DFT results

## Ti(CH3CH(CH2)CH3)CpCl2 adsorbed on Al-terminated Al3Ti(110)
rev-vdW-DF2 results
shortest Ti(adsorbate)–Ti(surface) bond length: 2.67 Å
minimum adsorbate–surface Ti–Al distance: 2.75 Å
minimum adsorbate–surface C–Al distance: 2.16 Å
minimum adsorbate–surface Cl–Al distance: 2.39 Å
max. Ti-C bond length (adsorbate): 2.67 Å
d(Ti–H) in the adsorbate: 2.07 Å

## TiBr2/γ-TiAl(110) (Al-terminated)
rev-vdW-DF2 results
shortest Ti(adsorbate)–Ti(surface) bond length: 2.62 Å
minimum adsorbate–surface Ti–Al distance: 2.83 Å
minimum adsorbate–surface Br–Al distance: 2.67 Å
d(Ti–Br) in the adsorbate: 2.49 Å

## TiI4 on Ti-covered, Si-terminated TiSi2(111) (C54 phase, Ti coverage 17.6 nm⁻²), lateral cell area: 1.36 nm²
rev-vdW-DF2 results
remark: an adsorbed state may be short-lived; it may split as it lands
shortest Ti(adsorbate)–Ti(surface) bond length: 2.69 Å
minimum adsorbate–surface I–Ti distance: 2.73 Å
max. Ti-I bond length (adsorbate): 3.02 Å